PET-OMat-S+D3(BJ) (machine-learned potential) predicts that tetragonal ordered LiBr₀.₅Cl₀.₅ [P4/mmm, tetragonal] has a ΔH_mix relative to LiCl (Fm3̄m) and LiBr (Fm3̄m) of 15.75 meV atom⁻¹.